orthorhombic Pb₂PtO₆ (Pnnm, orthorhombic)
functional: r²SCAN shifted to the HSE06 gap
n_∞: 2.71
optical dielectric constant: 7.35
589 nm refractive index: 3.00
optical birefringence (λ → ∞): 0.384
birefringence at 589 nm: 0.686
direct absorption onset at α = 1 μm⁻¹: 1.17 eV

rhombohedral Y₅N (R3̄m, rhombohedral)
functional: r²SCAN
volume magnetization μ_0M: 0.044 T
Fermi-level spin polarization: -28 %

monoclinic Ir₃Cu (C2/m, monoclinic)
functional: r²SCAN
Ir-5d N(E_F) per eV per Ir atom: 0.75
Cu-3d N(E_F) per eV per Cu atom: 0.29

cubic Sr₆Sn₂NSe (Fm3̄m, cubic)
functional: r²SCAN+rVV10
intensity reflection coefficient at 450 nm: 35 %
intensity reflection coefficient at 550 nm: 37 %
intensity reflection coefficient at 633 nm: 32 %
intensity reflection coefficient at 650 nm: 32 %

triclinic Ba₈Bi₆O₂₁ (P1̄, triclinic)
functional: r²SCAN
mean Bader charge on barium atoms: 1.59 e
mean Bader charge on bismuth atoms: 2.32 e
mean Bader charge on oxygen atoms: -1.27 e

orthorhombic Zr₅Rh₂Al₄ (Pbam, orthorhombic)
functional: r²SCAN
electronic DOS at the Fermi energy: 0.39 per eV per atom

Ca3Ag7Zn4 (C2/m)
functional: r²SCAN
K_0: 67 GPa

hexagonal Y₃Rh₉Sn₃Si₂ (P6̄2m, hexagonal)
functional: r²SCAN
imaginary dielectric function ε_2 (interband only) at 0.5 eV: 55
imaginary dielectric function ε_2 (interband only) at 0.75 eV: 38
imaginary dielectric function ε_2 (interband only) at 1 eV: 46
imaginary dielectric function ε_2 (interband only) at 1.25 eV: 36
imaginary dielectric function ε_2 (interband only) at 1.5 eV: 25
imaginary dielectric function ε_2 (interband only) at 2 eV: 20

YZn2Ge2 (Cmcm)
functional: r²SCAN
imaginary dielectric function ε_2 (interband only) at 3 eV: 18
imaginary dielectric function ε_2 (interband only) at 5 eV: 7.6

orthorhombic Ir₃Zn₅ (Cmmm, orthorhombic), Mössbauer hyperfine parameters of 193Ir
functional: r²SCAN
mean isomer shift δ with respect to metallic iridium: -0.97 mm/s

Y6AgIn3 (P21/m)
functional: r²SCAN
mean Y Bader volume: 20.1 Å3
mean Ag Bader volume: 36.9 Å3
mean In Bader volume: 38.6 Å3

tetragonal La₄RhAg₃ (P4/mmm, tetragonal)
functional: r²SCAN
plasma energy: 3.93 eV
v_F,rms: 4.29 ×10⁵ m/s
ρ_0λ product: 14.7 ×10⁻¹⁶ Ω m²
lowest free-carrier plasma energy: 3.84 eV
ħω_p (max): 3.97 eV
ρλ product along the best axis: 14.0 ×10⁻¹⁶ Ω m²